Formula, Space group, System, Functional, Remark, Result
trigonal CuYMgP₂(112̄0) slab, P3m1, film 12.0 angstroms in thickness, HSE06 hybrid DFT, -, calculated energy gap 1.3 eV
orthorhombic CdZnPd₂PtNiSc₂, I2₁2₁2₁, -, GGA-PBEsol, -, E_form -0.7 eV/atom
orthorhombic In₂CrSbO₈, Cmmm, "F_O defect (next to 1 Cr), 1 in every 16 substituted", GGA-PBEsol, -, net spin magnetic moment per cell 3 μB; highest spin moment of any atom 1.308 μB
Nb4Cr4CN3, Amm2, "neutral C interstitial, 24-atom cell, from the pure elements", GGA-PBEsol, -, energy of formation 0.8 eV
monoclinic Hf₂CsBr₉, P2/c, "Cl_Br defect (site 1 of 5), doped with 5.56% chlorine", HSE06 hybrid DFT, -, calculated largest spacing between adjacent energy levels near the Fermi level 4.321 eV; calculated occupied-unoccupied gap 4.321 eV
tetragonal Pd₂Ti, I4/mmm, "Ga_Pd defect, 1 in every 18 substituted", GGA-PBEsol, -, substitution energy E_sub -0.8 eV
Cs4SrCaMg2Bi4, I-42m, -, MS1, doubtful: it includes the strain energy of another functional's geometry, E_form -0.6 eV/atom
trigonal Al₄Cu₂Ni₃Pt(112̄0) slab, P3m1, film 8.0 angstroms in thickness, vdW-DF3-opt2, -, DOS within ~0.2 eV of EF 0.514 states/eV per atom
tetragonal SnCuAg₂Se₄(100) slab, I4̄2m, film 11.4 angstroms in thickness, BEEF-vdW, -, DOS within ~0.2 eV of EF 0.456 states/eV per atom
CuPd₃Ba₃, -, "film, in (001) orientation,, roughly 15 angstroms thick, using the ordered phase's crystallographic axes", mBEEF, -, work function φ 2.5 eV
tetragonal Mo₄W₂Ta(110) slab, I4mm, film 8.9 angstroms in thickness, GGA-PBEsol, -, surface energy per unit area 3.3 J/m²
tetragonal InLa₃Mg₂, P4/mmm, -, MACE-MPA-0 (machine-learned potential), -, cell volume per atom 31 Å^3/atom
tetragonal Rh₃Nb₂Mg(110) slab, P4/mmm, film 8.2 angstroms in thickness, r2SCAN meta-GGA, -, work function φ 4.4 eV
orthorhombic CdZn₂MgO₄, Pmmm, -, GGA-PBEsol, -, hole effective mass (harmonic mean over directions) 1.807 m_0; shear modulus (VRH average) 70.88 GPa; Hill-averaged Young's modulus 186.3 GPa; highest Gamma-point phonon wavenumber of the calculated cell 540.0 1/cm; Poisson's ratio νH in the Hill approximation 0.314; polycrystalline longitudinal sound velocity 6.328 km s⁻¹
monoclinic SnTa₂O₆(110) slab, C2/m, film 3.5 angstroms in thickness, MACE-MPA-0 (machine-learned potential), doubtful: the cell's symmetry or starting geometry may have kept it from a lower structure, surface energy per unit area 0.6 J/m²
In7GaGeP7, P1, close pair, mBEEF, doubtful: it includes the strain energy of another functional's geometry, pair interaction energy (negative = attractive) -0.503 eV
Cu2Ni4Pd, Cm, -, BEEF-vdW, doubtful: it includes the strain energy of another functional's geometry, "E_mix (ref. Cu₂Pd₅ and Cu₂Ni₅, both C2/m) 21.38 meV/atom"
tetragonal Mo₃B₂, P4/mbm, "Zn_Mo defect (6-fold site), 1 in every 18 substituted", HSE06 hybrid DFT, -, DOS within ~0.4 eV of EF 0.366 states/eV per atom
CdBiS2Cl, C2/m, "I substituting for Cl, 1 in 6", GW (G₀W₀@r2SCAN), -, calculated largest spacing between adjacent energy levels near the Fermi level 2.738 eV; calculated occupied-unoccupied gap 2.738 eV
triclinic BiPbAsO₅, P1̄, -, HSE06 hybrid DFT, -, calculated energy gap 4.3 eV
Cd4SSe3, Amm2, "neutral Cd vacancy (next to 4 Se), 32-atom cell", r2SCAN meta-GGA, -, average displacement of first-nearest-neighbor atoms away from the defect site -0.193 Å; largest displacement of a host atom 0.216 Å
monoclinic Ni₂Pt(100) slab, C2/m, film 3.9 angstroms in thickness, N12, doubtful: it includes the strain energy of another functional's geometry, surface energy per unit area 2.3 J/m²
triclinic Ga₂Zn₆SrBa₅, P1, widely separated impurity pair, r2SCAN meta-GGA, -, unit cell dimension a 6.171 Å; unit-cell edge length b 9.452 Å; unit-cell parameter c 15.19 Å; minimum Sr–Sr separation 6.895 Å
Pd8SbSe2, C2/m, "(110) surface, 7.7 Å film", GGA-PBEsol, -, work function φ 4.7 eV